Within r2SCAN+rVV10, Ag3IrNb2S6 (space group #166) is found to have an average electron effective mass of 0.52 m₀. Within DFT (r2SCAN), HfTiPt6 (space group #123) is found to have a total magnetic moment per atom of 0.00 μB per atom.